DFT results

Ba2NaH5 (I4mm, tetragonal) was studied in r2SCAN, where its net moment equals 0.0 μB/atom.

Within r2SCAN, Ba2CdAs2 (Cmc21) is found to have a net moment of 0.0 μB/atom.

Within r2SCAN, matlockite-type CaHBr is found to have a net moment of 0.0 μB/atom.

ZrPtS4 (P-3m1, trigonal) was studied in r2SCAN+rVV10, where its net moment equals 0.0 μB/atom.

Cd(IO3)2 (I-4) was studied in r2SCAN+rVV10, where its net moment equals 0.0 μB/atom.

Within PBE, IrCsGe (P4/nmm, tetragonal) is found to have a net moment of 0.0 μB/atom.

Within r2SCAN, antiperovskite Mg3AsN (Pm-3m) is found to have a net moment of 0.0 μB/atom.

Within r2SCAN+rVV10, CaCs2I4 (I4/mmm, tetragonal) is found to have a net moment of 0.0 μB/atom.